crystal & symmetry & case & theory & remark & surface energy [J/m²] \\
\hline
ScTi2GeN2 & R-3m & (10-17) surface & r2SCAN & - & 1.60 \\
Nb$_{35}$ReN$_{18}$(11$\bar{1}$) surface & No. 8 & - & r2SCAN & - & 2.74 \\
Hf$_{2}$CBi$_{2}$(0001) surface & No. 166 & - & r2SCAN+rVV10 & - & 0.20 \\
Si2BC2P & Cmc21 & (010) surface & r2SCAN & - & 2.22 \\
TiTa$_{2}$Co$_{2}$CuInSn$_{2}$(010) surface & No. 44 & spin-paired calculation & r2SCAN & - & 2.15 \\
CeNiZn(11$\bar{2}$1) surface & No. 189 & - & r2SCAN & - & 1.14 \\
Ba$_{3}$Cu$_{2}$ScInO$_{5}$Te$_{2}$(010) surface & No. 65 & - & r2SCAN & - & 0.67 \\
Ba7Bi2O12 & R32 & (10-11) surface & r2SCAN+rVV10 & - & 0.93 \\
hexagonal Li2O2 & P63/mmc & (20-21) surface & r2SCAN & - & 0.81 \\
ScTa3C4 & R-3m & (01-18) surface & PBEsol & - & 1.76 \\
Mg$_{2}$Ni$_{3}$Al$_{2}$(001) surface & No. 139 & spin-paired calculation & r2SCAN & - & 0.81 \\
Pt$_{8}$GaAs(100) surface & No. 83 & - & r2SCAN+rVV10 & perhaps lowered by a distortion & 1.37 \\
Zr$_{2}$Al$_{5}$Ge(110) surface & No. 65 & - & r2SCAN & - & 1.46 \\
Cs$_{2}$InGaF$_{6}$(01$\bar{1}$5) surface & No. 166 & - & r2SCAN+rVV10 & - & 0.27 \\
NaCaCuSi(101) surface & No. 31 & - & r2SCAN & - & 0.52 \\
CsRbGdLuO$_{4}$(100) surface & No. 51 & - & r2SCAN+rVV10 & may be polar & 1.92 \\